Simulation summary

Compound, Symmetry, Case, Method, Remark, Result
osmium, P63/mmc, "suspended 0.46 nm diameter [0001]-oriented nanowire, periodic cell containing 5 atoms", r2SCAN meta-GGA, -, "fraction of bulk bonds broken in the ideal cut (bond cutoff 3.21 Å) 60 %; undercoordinated atom fraction (as cut, before relaxation) 100 %"
IGZO, P2/m, "gallium-site tin adjacent to a vacancy on the gallium sublattice, Ga and Zn ordered in rows, charge -2, atom: O with 2 Zn at 1.91 Å and 1 Sn at 1.98 Å, 2.0 Å from the defect", r2SCAN meta-GGA, -, ground-state q_Bader(O) -1.25 e; change in O Bader charge relative to the perfect crystal 0.05 e
clean CoSi2(111) with the surface stacking sequence Si/Co/Si, -, "surface Co atom (bonded to H and 7 Si; 0.5 Å below the adsorbate-free surface's top heavy atom) beside reacted SiH4 (split into SiH3 (on Co) and H (on Co and Si)), coverage = 0.91/nm2", PBEsol ΔSCF on r²SCAN+rVV10 geometries, "its lab check passed, but had no case like this; other products may be lower", Co 2p3/2 chemical shift referenced to the substrate's own Co 2p3/2 line -0.11 eV
dissociative attachment process e + SeHCl → Cl + SeH⁻ in the gas phase, -, -, r²SCAN-D4//ωB97X-D3(BJ), not checked against measurements, thermochemical onset at 0 K 0.41 eV